Calculated properties

We ran DFT (PBEsol) on a magnesium atom occupying a silicon lattice site in TaSi$_{2}$ (space group P3$_{2}$12, trigonal) (1/18 substitution) and found that its density of states within about 0.4 eV of the Fermi energy is 0.289 states/eV per atom. When a neutral vacant oxygen site (site 4 of 4) in MgCd$_{3}$Zn$_{2}$O$_{6}$ (space group R3, rhombohedral) (24-atom simulation cell, with respect to the elemental phases) is calculated with r²SCAN+D4, the energy of formation is 2.89 eV. When Sn$_{3}$Ge$_{8}$C$_{3}$ (space group Cm, monoclinic) is calculated with r2SCAN meta-GGA, the density of states within about 0.4 eV of the Fermi energy is 0.101 states/eV per atom. We ran HSE06 hybrid DFT on Cd$_{4}$Hg$_{2}$SeTe$_{5}$ (space group P3m1, trigonal) and found that its calculated widest gap in the density of states around E$_{F}$ is 0.710 eV and its calculated gap between the highest occupied and lowest unoccupied levels is 0.710 eV.